Computed values

At the PBEsol on rescaled r²SCAN geometries level, H at a vacancy trap on the Si sublattice of pentatitanium trisilicide [P6₃/mcm] (remark: not checked against measurements) shows a log₁₀ cv for 50% H trapping at 100 °C (cv in vacancies per host atom) of -4.9, a log₁₀ cv for 50% H trapping at 400 °C (cv in vacancies per host atom) of -3.1 and a log₁₀ cv for 50% H trapping at 800 °C (cv in vacancies per host atom) of -2.3.